Relaxed structures from a DFT study of Pb on Ti's site at the top of the slip by 1/3[-12-10] on (10-10) in Ti (P63/mmc)

They can include metastable forms and reference structures, such as a clean host or a free molecule. Learned potentials proposed many of the starting structures, and made any amorphous part.

A guest at one site (PbTi143, net moment 1.7 μB), relaxed in r2SCAN with the slip held:
144
Lattice="5.8718 -9.2776 0 5.8718 9.2776 0 0.4404 0 23.0666" pbc="T T T"
Ti 5.873 -5.799 0.771
Ti 2.935 -1.165 0.764
Ti 5.871 -1.159 0.771
Ti 8.807 -1.156 0.771
Ti 2.935 3.484 0.764
Ti 5.871 3.478 0.771
Ti 8.807 3.475 0.771
Ti 5.873 8.118 0.771
Ti 4.403 -3.486 1.629
Ti 7.34 -3.476 1.63
Ti 1.472 1.16 1.632
Ti 4.397 1.16 1.625
Ti 7.339 1.16 1.639
Ti 10.279 1.16 1.637
Ti 4.403 5.806 1.629
Ti 7.34 5.795 1.63
Ti 4.402 -5.802 3.313
Ti 7.341 -5.799 3.296
Ti 1.469 -1.16 3.296
Ti 4.401 -1.161 3.284
Ti 7.343 -1.163 3.314
Ti 10.274 -1.156 3.313
Ti 4.401 3.48 3.284
Ti 7.343 3.482 3.314
Ti 5.874 -8.118 4.193
Ti 2.941 -3.485 4.185
Ti 5.867 -3.485 4.18
Ti 8.812 -3.473 4.185
Ti 2.94 1.16 4.195
Ti 5.867 1.16 4.178
Ti 8.807 1.16 4.195
Ti 5.867 5.804 4.18
Ti 5.893 -5.803 5.83
Ti 2.936 -1.196 5.819
Ti 5.845 -1.169 5.802
Ti 8.814 -1.146 5.838
Ti 2.936 3.515 5.819
Ti 5.845 3.489 5.802
Ti 8.814 3.466 5.838
Ti 5.893 8.122 5.83
Ti 7.326 -3.447 6.737
Ti 1.489 1.16 6.73
Ti 4.409 1.16 6.728
Ti 7.3 1.16 6.742
Ti 7.326 5.766 6.737
Ti 4.42 -3.502 6.768
Ti 10.283 1.16 6.768
Ti 4.42 5.822 6.768
Ti 7.328 -5.721 8.274
Ti 1.457 -1.237 8.274
Ti 4.43 -1.199 8.3
Ti 7.321 -1.135 8.306
Ti 4.43 3.518 8.3
Ti 7.321 3.454 8.306
Ti 4.408 -5.796 8.372
Ti 10.28 -1.163 8.372
Ti 2.919 -3.454 9.323
Ti 8.791 -3.504 9.323
Ti 8.808 1.16 9.327
Ti 5.76 -8.118 9.381
Ti 5.899 -3.456 9.432
Pb 2.901 1.16 9.441
Ti 5.899 5.776 9.432
Ti 5.996 1.16 9.517
Ti 4.877 -5.815 11.048
Ti 7.757 -5.699 10.996
Ti 1.885 -1.259 10.996
Ti 4.873 -1.169 11.046
Ti 7.741 -1.149 10.955
Ti 10.749 -1.143 11.048
Ti 4.873 3.489 11.046
Ti 7.741 3.468 10.955
Ti 3.367 -3.497 12.017
Ti 9.239 -3.462 12.017
Ti 9.228 1.16 12.029
Ti 6.339 -8.118 12.077
Ti 6.293 -3.467 12.088
Ti 6.318 1.16 12.146
Ti 6.293 5.787 12.088
Ti 3.421 1.16 12.233
Ti 6.327 -5.811 13.631
Ti 3.38 -1.172 13.614
Ti 9.233 -1.162 13.611
Ti 3.38 3.491 13.614
Ti 9.233 3.481 13.611
Ti 6.327 8.131 13.631
Ti 6.308 -1.161 13.656
Ti 6.308 3.48 13.656
Ti 10.712 1.16 14.538
Ti 4.841 -3.486 14.557
Ti 7.775 -3.484 14.556
Ti 1.936 1.16 14.597
Ti 4.826 1.16 14.629
Ti 7.791 1.16 14.573
Ti 4.841 5.806 14.557
Ti 7.775 5.803 14.556
Ti 4.845 -5.804 16.185
Ti 7.788 -5.792 16.205
Ti 1.916 -1.167 16.205
Ti 4.835 -1.171 16.21
Ti 7.781 -1.162 16.196
Ti 10.716 -1.154 16.185
Ti 4.835 3.49 16.21
Ti 7.781 3.482 16.196
Ti 6.31 -8.118 17.076
Ti 3.376 -3.485 17.08
Ti 6.31 -3.48 17.081
Ti 9.247 -3.473 17.08
Ti 3.376 1.16 17.121
Ti 6.316 1.16 17.093
Ti 9.252 1.16 17.087
Ti 6.31 5.799 17.081
Ti 6.31 -5.801 18.751
Ti 3.376 -1.168 18.763
Ti 6.313 -1.161 18.757
Ti 9.249 -1.16 18.754
Ti 3.376 3.487 18.763
Ti 6.313 3.48 18.757
Ti 9.249 3.479 18.754
Ti 6.31 8.121 18.751
Ti 4.846 -3.481 19.619
Ti 7.777 -3.478 19.617
Ti 1.907 1.16 19.626
Ti 4.845 1.16 19.627
Ti 7.783 1.16 19.621
Ti 10.715 1.16 19.619
Ti 4.846 5.8 19.619
Ti 7.777 5.798 19.617
Ti 4.846 -5.799 21.3
Ti 7.778 -5.797 21.3
Ti 1.906 -1.162 21.3
Ti 4.845 -1.161 21.302
Ti 7.781 -1.16 21.299
Ti 10.717 -1.159 21.3
Ti 4.845 3.48 21.302
Ti 7.781 3.48 21.299
Ti 6.312 -8.118 22.158
Ti 3.376 -3.482 22.151
Ti 6.312 -3.479 22.156
Ti 9.248 -3.476 22.151
Ti 3.374 1.16 22.156
Ti 6.315 1.16 22.157
Ti 9.248 1.16 22.157
Ti 6.312 5.798 22.156

A guest at one site (PbTi143, net moment 1.1 μB), relaxed in r2SCAN with the slip held:
144
Lattice="5.8718 -9.2776 0 5.8718 9.2776 0 0.4404 0 23.0666" pbc="T T T"
Ti 5.867 -5.799 0.773
Ti 2.935 -1.159 0.771
Ti 5.875 -1.159 0.767
Ti 8.807 -1.161 0.771
Ti 2.939 3.479 0.778
Ti 5.867 3.479 0.771
Ti 8.811 3.479 0.774
Ti 5.875 8.117 0.767
Ti 4.408 -3.475 1.639
Ti 7.337 -3.488 1.635
Ti 1.465 1.168 1.635
Ti 4.404 1.156 1.64
Ti 7.339 1.16 1.633
Ti 10.279 1.155 1.639
Ti 4.404 5.802 1.64
Ti 7.339 5.798 1.633
Ti 4.402 -5.799 3.304
Ti 7.333 -5.799 3.328
Ti 4.411 -1.159 3.32
Ti 7.341 -1.17 3.292
Ti 10.282 -1.16 3.32
Ti 1.47 -1.149 3.292
Ti 4.403 3.479 3.31
Ti 7.332 3.479 3.3
Ti 5.87 -8.117 4.209
Ti 2.921 -3.482 4.181
Ti 5.87 -3.48 4.209
Ti 8.807 -3.476 4.198
Ti 2.935 1.157 4.198
Ti 5.888 1.159 4.193
Ti 8.793 1.163 4.181
Ti 5.888 5.799 4.193
Ti 5.819 -5.799 5.837
Ti 2.926 -1.165 5.805
Ti 5.902 -1.165 5.83
Ti 8.798 -1.154 5.805
Ti 2.967 3.479 5.822
Ti 5.875 3.479 5.847
Ti 8.785 3.479 5.825
Ti 5.902 8.123 5.83
Ti 4.359 -3.451 6.729
Ti 4.417 1.134 6.715
Ti 10.231 1.132 6.729
Ti 4.417 5.824 6.715
Ti 7.367 -3.448 6.765
Ti 1.495 1.128 6.765
Ti 7.345 1.171 6.78
Ti 7.345 5.787 6.78
Ti 4.35 -5.799 8.277
Ti 4.424 -1.151 8.304
Ti 7.382 -1.18 8.331
Ti 10.296 -1.168 8.304
Ti 1.51 -1.139 8.331
Ti 4.377 3.479 8.294
Ti 7.338 3.479 8.397
Pb 7.298 -5.799 8.458
Ti 5.834 1.183 9.335
Ti 5.834 5.775 9.335
Ti 5.824 -8.208 9.373
Ti 2.967 -3.475 9.43
Ti 5.824 -3.389 9.373
Ti 8.838 1.155 9.43
Ti 8.863 -3.406 9.453
Ti 2.991 1.087 9.453
Ti 4.825 -5.799 10.95
Ti 7.762 -1.179 11.033
Ti 10.67 -1.187 10.956
Ti 1.89 -1.141 11.033
Ti 4.799 -1.132 10.956
Ti 4.867 3.479 10.994
Ti 7.828 3.479 11.09
Ti 7.858 -5.799 11.189
Ti 6.284 -8.124 12.049
Ti 6.284 -3.473 12.049
Ti 6.317 1.161 12.02
Ti 6.317 5.797 12.02
Ti 3.387 -3.461 12.078
Ti 9.26 -3.487 12.082
Ti 9.259 1.142 12.078
Ti 3.389 1.168 12.082
Ti 6.293 -5.799 13.639
Ti 3.372 -1.154 13.637
Ti 6.298 -1.156 13.609
Ti 9.244 -1.166 13.637
Ti 6.311 3.479 13.631
Ti 9.269 3.479 13.638
Ti 6.298 8.115 13.609
Ti 3.414 3.479 13.681
Ti 7.773 -3.49 14.543
Ti 1.901 1.171 14.543
Ti 7.778 1.16 14.545
Ti 7.778 5.798 14.545
Ti 4.843 -3.472 14.563
Ti 4.854 1.152 14.559
Ti 10.715 1.153 14.563
Ti 4.854 5.806 14.559
Ti 4.845 -5.799 16.201
Ti 7.775 -5.799 16.204
Ti 1.901 -1.157 16.179
Ti 4.845 -1.158 16.2
Ti 7.772 -1.162 16.179
Ti 10.717 -1.162 16.2
Ti 4.858 3.479 16.204
Ti 7.784 3.479 16.194
Ti 6.313 -8.118 17.081
Ti 3.373 -3.476 17.077
Ti 6.313 -3.479 17.081
Ti 9.246 -3.48 17.069
Ti 3.374 1.16 17.069
Ti 6.317 1.159 17.082
Ti 9.245 1.157 17.077
Ti 6.317 5.799 17.082
Ti 3.371 -1.158 18.748
Ti 9.243 -1.162 18.748
Ti 6.309 -5.799 18.757
Ti 6.315 -1.16 18.751
Ti 3.379 3.479 18.753
Ti 6.315 3.479 18.757
Ti 9.248 3.479 18.751
Ti 6.315 8.119 18.751
Ti 4.843 -3.476 19.615
Ti 7.781 -3.483 19.617
Ti 1.909 1.164 19.617
Ti 4.845 1.158 19.613
Ti 7.781 1.16 19.618
Ti 10.714 1.157 19.615
Ti 4.845 5.8 19.613
Ti 7.781 5.799 19.618
Ti 4.843 -5.799 21.296
Ti 7.78 -5.799 21.306
Ti 1.909 -1.159 21.296
Ti 4.844 -1.159 21.298
Ti 7.781 -1.161 21.296
Ti 10.715 -1.161 21.298
Ti 4.843 3.479 21.295
Ti 7.782 3.479 21.303
Ti 6.311 -8.118 22.156
Ti 3.378 -3.478 22.157
Ti 6.311 -3.479 22.156
Ti 9.249 -3.48 22.158
Ti 3.377 1.161 22.158
Ti 6.311 1.16 22.154
Ti 9.25 1.159 22.157
Ti 6.311 5.798 22.154

A guest at one site (PbTi143, net moment 0.7 μB), relaxed in r2SCAN with the slip held:
144
Lattice="5.8718 -9.2776 0 5.8718 9.2776 0 0.4404 0 23.0666" pbc="T T T"
Ti 5.872 -5.799 0.757
Ti 2.936 -1.16 0.755
Ti 5.873 -1.162 0.772
Ti 8.806 -1.162 0.772
Ti 2.936 3.479 0.755
Ti 5.873 3.481 0.772
Ti 8.806 3.481 0.772
Ti 5.872 8.118 0.757
Ti 4.404 -3.48 1.631
Ti 7.34 -3.47 1.632
Ti 1.468 1.16 1.621
Ti 4.41 1.16 1.635
Ti 7.34 1.16 1.639
Ti 10.268 1.16 1.634
Ti 4.404 5.799 1.631
Ti 7.34 5.789 1.632
Ti 4.417 -5.792 3.303
Ti 7.342 -5.763 3.279
Ti 1.47 -1.195 3.279
Ti 4.389 -1.17 3.301
Ti 10.289 -1.166 3.303
Ti 7.34 -1.142 3.317
Ti 4.389 3.489 3.301
Ti 7.34 3.461 3.317
Ti 5.877 -8.118 4.143
Ti 2.933 1.16 4.149
Ti 2.941 -3.496 4.198
Ti 5.869 -3.466 4.196
Ti 8.813 -3.462 4.198
Ti 5.844 1.16 4.21
Ti 8.83 1.16 4.214
Ti 5.869 5.785 4.196
Ti 5.849 -5.753 5.823
Ti 2.961 -1.215 5.826
Ti 5.863 -1.158 5.84
Ti 8.815 -1.157 5.849
Ti 2.961 3.534 5.826
Ti 5.863 3.478 5.84
Ti 8.815 3.476 5.849
Ti 5.849 8.072 5.823
Ti 4.412 -3.48 6.777
Ti 7.33 -3.503 6.766
Pb 1.474 1.16 6.755
Ti 4.431 1.16 6.847
Ti 7.329 1.16 6.753
Ti 10.257 1.16 6.828
Ti 4.412 5.8 6.777
Ti 7.33 5.822 6.766
Ti 7.338 -1.156 8.309
Ti 7.338 3.476 8.309
Ti 4.347 -5.751 8.394
Ti 7.332 -5.736 8.355
Ti 1.461 -1.222 8.355
Ti 4.47 -1.195 8.38
Ti 10.219 -1.207 8.394
Ti 4.47 3.514 8.38
Ti 8.787 1.16 9.35
Ti 5.822 -8.118 9.406
Ti 2.912 -3.458 9.369
Ti 5.901 -3.484 9.45
Ti 8.784 -3.5 9.369
Ti 2.963 1.16 9.408
Ti 5.905 1.16 9.446
Ti 5.901 5.803 9.45
Ti 7.785 -5.81 10.981
Ti 7.748 -1.172 10.954
Ti 1.913 -1.148 10.981
Ti 7.748 3.491 10.954
Ti 4.867 -5.803 11.062
Ti 4.849 -1.157 11.055
Ti 10.739 -1.155 11.062
Ti 4.849 3.476 11.055
Ti 6.333 -8.118 12.042
Ti 3.366 -3.487 12.038
Ti 9.238 -3.471 12.038
Ti 9.222 1.16 12.023
Ti 6.32 -3.483 12.091
Ti 3.382 1.16 12.065
Ti 6.318 1.16 12.091
Ti 6.32 5.802 12.091
Ti 6.325 -5.807 13.636
Ti 3.371 -1.167 13.625
Ti 6.32 -1.161 13.63
Ti 9.233 -1.156 13.613
Ti 3.371 3.487 13.625
Ti 6.32 3.481 13.63
Ti 9.233 3.476 13.613
Ti 6.325 8.126 13.636
Ti 4.843 -3.484 14.545
Ti 10.712 1.16 14.522
Ti 4.843 5.804 14.545
Ti 7.78 -3.48 14.559
Ti 1.915 1.16 14.555
Ti 4.844 1.16 14.555
Ti 7.781 1.16 14.559
Ti 7.78 5.799 14.559
Ti 4.84 -5.803 16.18
Ti 7.784 -5.8 16.195
Ti 1.912 -1.159 16.195
Ti 4.844 -1.162 16.186
Ti 7.781 -1.16 16.194
Ti 10.712 -1.155 16.18
Ti 4.844 3.482 16.186
Ti 7.781 3.48 16.194
Ti 6.309 -8.118 17.064
Ti 3.379 -3.48 17.076
Ti 6.309 -3.482 17.073
Ti 9.25 -3.478 17.076
Ti 3.38 1.16 17.079
Ti 6.312 1.16 17.076
Ti 9.249 1.16 17.075
Ti 6.309 5.801 17.073
Ti 6.31 -5.801 18.744
Ti 3.378 -1.161 18.748
Ti 6.312 -1.161 18.747
Ti 9.249 -1.159 18.747
Ti 3.378 3.48 18.748
Ti 6.312 3.481 18.747
Ti 9.249 3.479 18.747
Ti 6.31 8.121 18.744
Ti 4.845 -3.48 19.613
Ti 7.779 -3.478 19.61
Ti 1.909 1.16 19.608
Ti 4.846 1.16 19.615
Ti 7.78 1.16 19.612
Ti 10.714 1.16 19.612
Ti 4.845 5.799 19.613
Ti 7.779 5.798 19.61
Ti 4.845 -5.798 21.294
Ti 7.779 -5.797 21.29
Ti 1.908 -1.161 21.29
Ti 4.844 -1.161 21.294
Ti 7.78 -1.157 21.295
Ti 10.717 -1.16 21.294
Ti 4.844 3.48 21.294
Ti 7.78 3.476 21.295
Ti 6.312 -8.118 22.147
Ti 3.376 -3.482 22.15
Ti 9.248 -3.476 22.15
Ti 3.376 1.16 22.148
Ti 6.313 -3.476 22.151
Ti 6.31 1.16 22.158
Ti 9.25 1.16 22.157
Ti 6.313 5.796 22.151

A guest at one site (PbTi143), relaxed in r2SCAN with the slip held:
144
Lattice="5.8718 -9.2776 0 5.8718 9.2776 0 0.4404 0 23.0666" pbc="T T T"
Ti 5.842 -5.799 0.741
Ti 5.901 3.479 0.74
Ti 5.872 -1.16 0.769
Ti 8.808 -1.187 0.764
Ti 2.936 -1.133 0.764
Pb 2.935 3.479 0.782
Ti 8.808 3.479 0.778
Ti 5.872 8.118 0.769
Ti 4.404 -3.478 1.63
Ti 7.339 1.159 1.63
Ti 10.276 1.159 1.63
Ti 7.339 5.799 1.63
Ti 7.319 -3.421 1.671
Ti 1.447 1.101 1.671
Ti 4.425 1.101 1.67
Ti 4.425 5.857 1.67
Ti 4.421 -5.799 3.305
Ti 1.468 -1.18 3.319
Ti 4.405 -1.181 3.319
Ti 7.339 -1.139 3.319
Ti 10.277 -1.139 3.319
Ti 7.323 3.479 3.304
Ti 7.349 -5.799 3.366
Ti 4.394 3.479 3.365
Ti 5.886 -8.125 4.214
Ti 2.936 -3.495 4.203
Ti 5.886 -3.472 4.214
Ti 5.858 1.153 4.213
Ti 8.807 1.175 4.203
Ti 5.858 5.806 4.213
Ti 8.808 -3.442 4.258
Ti 2.936 1.123 4.258
Ti 5.869 -5.799 5.849
Ti 5.874 3.479 5.847
Ti 8.808 3.479 5.84
Ti 2.936 -1.173 5.856
Ti 5.872 -1.16 5.851
Ti 8.808 -1.147 5.856
Ti 2.936 3.479 5.871
Ti 5.872 8.118 5.851
Ti 4.403 -3.48 6.773
Ti 7.34 -3.478 6.797
Ti 1.468 1.158 6.797
Ti 4.405 1.157 6.797
Ti 7.339 1.159 6.773
Ti 10.275 1.16 6.773
Ti 4.405 5.801 6.797
Ti 7.339 5.799 6.773
Ti 4.403 -5.799 8.342
Ti 1.467 -1.164 8.35
Ti 7.339 -1.155 8.35
Ti 7.34 3.479 8.338
Ti 7.337 -5.799 8.357
Ti 4.404 -1.165 8.35
Ti 10.276 -1.154 8.35
Ti 4.408 3.479 8.352
Ti 5.869 -8.118 9.386
Ti 2.935 -3.482 9.382
Ti 5.869 -3.479 9.386
Ti 8.809 -3.478 9.392
Ti 2.937 1.158 9.392
Ti 5.874 1.16 9.391
Ti 8.806 1.163 9.382
Ti 5.874 5.799 9.391
Ti 4.845 -5.799 11.01
Ti 7.784 -5.799 11.021
Ti 1.908 -1.163 11.013
Ti 4.844 -1.162 11.013
Ti 7.78 -1.157 11.013
Ti 10.716 -1.157 11.013
Ti 4.843 3.479 11.014
Ti 7.776 3.479 11.004
Ti 6.314 -8.118 12.049
Ti 3.376 -3.481 12.046
Ti 6.314 -3.479 12.049
Ti 9.247 1.161 12.046
Ti 9.249 -3.479 12.052
Ti 3.377 1.159 12.052
Ti 6.31 1.16 12.052
Ti 6.31 5.799 12.052
Ti 6.313 -5.799 13.619
Ti 3.376 -1.16 13.617
Ti 6.312 -1.16 13.619
Ti 9.248 -1.159 13.617
Ti 3.377 3.479 13.622
Ti 6.312 3.479 13.617
Ti 9.247 3.479 13.616
Ti 6.312 8.119 13.619
Ti 4.845 -3.479 14.542
Ti 7.781 -3.48 14.547
Ti 1.909 1.16 14.547
Ti 4.844 1.16 14.548
Ti 7.78 1.159 14.543
Ti 10.716 1.159 14.542
Ti 4.844 5.799 14.548
Ti 7.78 5.799 14.543
Ti 4.845 -5.799 16.182
Ti 7.78 -5.799 16.187
Ti 1.91 -1.16 16.183
Ti 4.843 -1.16 16.183
Ti 7.782 -1.16 16.183
Ti 10.715 -1.159 16.183
Ti 4.845 3.479 16.187
Ti 7.778 3.479 16.182
Ti 6.315 -8.12 17.069
Ti 3.376 -3.477 17.066
Ti 6.315 -3.477 17.069
Ti 9.248 -3.484 17.072
Ti 3.376 1.165 17.072
Ti 6.31 1.157 17.069
Ti 9.248 1.157 17.066
Ti 6.31 5.801 17.069
Ti 6.313 -5.799 18.735
Ti 6.312 -1.16 18.747
Ti 9.248 -1.17 18.738
Ti 3.376 -1.149 18.738
Ti 6.312 3.479 18.735
Ti 9.248 3.479 18.732
Ti 6.312 8.118 18.747
Ti 3.376 3.479 18.759
Ti 4.835 -3.479 19.599
Ti 7.774 -3.476 19.618
Ti 1.902 1.156 19.618
Ti 4.85 1.156 19.619
Ti 7.79 1.16 19.599
Ti 10.706 1.16 19.599
Ti 4.85 5.802 19.619
Ti 7.79 5.799 19.599
Ti 4.833 -5.799 21.28
Ti 7.741 -5.799 21.282
Ti 1.916 -1.16 21.283
Ti 4.836 -1.16 21.283
Ti 7.788 -1.159 21.283
Ti 10.708 -1.159 21.283
Ti 4.883 3.479 21.282
Ti 7.791 3.479 21.28
Ti 6.279 -8.146 22.131
Ti 3.376 -3.485 22.148
Ti 6.279 -3.451 22.131
Ti 9.248 -3.426 22.135
Ti 3.376 1.107 22.135
Ti 6.346 1.132 22.13
Ti 9.248 1.165 22.148
Ti 6.346 5.827 22.13

A guest at one site (PbTi143, net moment 0.1 μB), relaxed in r2SCAN with the slip held:
144
Lattice="5.8718 -9.2776 0 5.8718 9.2776 0 0.4404 0 23.0666" pbc="T T T"
Ti 5.883 -5.799 0.823
Ti 2.937 -1.18 0.776
Ti 5.871 -1.139 0.776
Ti 8.809 -1.139 0.776
Ti 2.924 3.479 0.822
Ti 5.854 3.479 0.762
Ti 8.825 3.479 0.762
Ti 5.871 8.097 0.776
Ti 7.34 1.177 1.644
Ti 7.34 5.782 1.644
Ti 4.419 -3.473 1.651
Ti 7.34 -3.44 1.692
Ti 1.468 1.12 1.692
Ti 4.389 1.153 1.65
Ti 10.291 1.153 1.651
Ti 4.389 5.805 1.65
Ti 4.399 -5.799 3.322
Ti 7.339 -5.799 3.339
Ti 1.468 -1.17 3.33
Ti 4.404 -1.16 3.324
Ti 10.276 -1.16 3.324
Ti 7.34 -1.149 3.33
Ti 4.409 3.479 3.32
Ti 7.34 3.479 3.316
Ti 5.871 -8.118 4.227
Ti 2.936 -3.479 4.206
Ti 5.871 -3.479 4.227
Ti 8.809 -3.478 4.226
Ti 2.937 1.159 4.226
Ti 5.872 1.159 4.205
Ti 8.807 1.159 4.206
Ti 5.872 5.799 4.205
Ti 5.87 3.479 5.842
Ti 8.809 3.479 5.844
Ti 5.871 -5.799 5.858
Ti 2.937 -1.164 5.852
Ti 5.871 -1.155 5.852
Ti 8.809 -1.155 5.852
Ti 2.937 3.479 5.856
Ti 5.871 8.114 5.852
Ti 4.404 -3.479 6.78
Ti 7.34 -3.477 6.782
Ti 1.468 1.157 6.782
Ti 4.404 1.158 6.78
Ti 7.339 1.162 6.774
Ti 10.276 1.16 6.78
Ti 4.404 5.8 6.78
Ti 7.339 5.796 6.774
Ti 4.4 -5.799 8.349
Ti 1.468 -1.161 8.347
Ti 4.404 -1.16 8.348
Ti 7.34 -1.158 8.347
Ti 10.276 -1.159 8.348
Ti 4.408 3.479 8.343
Ti 7.338 3.479 8.342
Ti 7.341 -5.799 8.351
Ti 5.872 -8.117 9.386
Ti 2.934 -3.478 9.382
Ti 5.872 -3.48 9.386
Ti 8.809 -3.48 9.388
Ti 2.938 1.16 9.388
Ti 5.872 1.159 9.384
Ti 8.805 1.159 9.382
Ti 5.872 5.8 9.384
Ti 4.848 -5.799 11.013
Ti 7.78 -5.799 11.015
Ti 1.908 -1.161 11.009
Ti 4.844 -1.159 11.01
Ti 7.78 -1.159 11.009
Ti 10.716 -1.16 11.01
Ti 4.841 3.479 11.005
Ti 7.78 3.479 11.006
Ti 6.313 -8.118 12.049
Ti 3.377 -3.479 12.044
Ti 6.313 -3.479 12.049
Ti 6.311 1.16 12.045
Ti 9.248 1.16 12.044
Ti 6.311 5.798 12.045
Ti 9.248 -3.479 12.051
Ti 3.376 1.16 12.051
Ti 6.313 -5.799 13.62
Ti 3.376 -1.16 13.615
Ti 6.313 -1.16 13.616
Ti 9.247 -1.159 13.615
Ti 3.377 3.479 13.619
Ti 6.311 3.479 13.613
Ti 9.248 3.479 13.614
Ti 6.313 8.118 13.616
Ti 4.846 -3.478 14.542
Ti 7.781 -3.484 14.545
Ti 1.909 1.165 14.545
Ti 4.842 1.157 14.542
Ti 7.78 1.156 14.539
Ti 10.718 1.158 14.542
Ti 4.842 5.801 14.542
Ti 7.78 5.802 14.539
Ti 4.844 -5.799 16.173
Ti 7.78 -5.799 16.197
Ti 1.909 -1.15 16.177
Ti 4.844 -1.16 16.184
Ti 7.78 -1.169 16.177
Ti 10.716 -1.16 16.184
Ti 4.844 3.479 16.172
Ti 7.78 3.479 16.17
Ti 6.306 -8.122 17.075
Ti 3.367 -3.479 17.057
Ti 6.306 -3.475 17.075
Ti 9.254 -3.475 17.076
Ti 3.382 1.156 17.076
Ti 6.322 1.159 17.057
Ti 9.239 1.159 17.057
Ti 6.322 5.799 17.057
Ti 6.274 -5.799 18.73
Ti 3.369 -1.16 18.731
Ti 6.32 -1.16 18.731
Ti 9.241 -1.159 18.731
Ti 3.415 3.479 18.73
Ti 6.322 3.479 18.727
Ti 9.237 3.479 18.727
Ti 6.32 8.118 18.731
Ti 4.81 -3.451 19.588
Ti 7.781 -3.425 19.592
Ti 1.909 1.105 19.592
Ti 4.878 1.13 19.588
Ti 10.682 1.132 19.588
Ti 7.78 1.166 19.605
Ti 4.878 5.828 19.588
Ti 7.78 5.793 19.605
Ti 4.813 -5.799 21.263
Pb 7.779 -5.799 21.3
Ti 4.845 -1.16 21.293
Ti 7.78 -1.187 21.288
Ti 10.716 -1.159 21.293
Ti 1.909 -1.133 21.288
Ti 4.875 3.479 21.262
Ti 7.781 3.479 21.3
Ti 3.376 -3.478 22.146
Ti 6.312 1.159 22.145
Ti 9.248 1.159 22.146
Ti 6.312 5.799 22.145
Ti 6.292 -8.175 22.186
Ti 6.292 -3.422 22.186
Ti 9.269 -3.422 22.184
Ti 3.397 1.103 22.184
